DFT results

At the r²SCAN level, tetragonal HfRh4Zn2Sn [P4/mmm, tetragonal] shows an ε1 at 633 nm of 14 and an imaginary permittivity ε″ at 633 nm of 21.